DFT (r2SCAN) run on Li2AlGaSe2Te2 in P1, no. 1 (remark: doubtful: it includes the strain energy of another functional's geometry) finished: formation energy = -0.91 eV atom⁻¹